Calculated properties

According to PBEsol, In₂Ga₂TeS₃ (Fmm2) has a formation enthalpy of -0.45 eV per atom.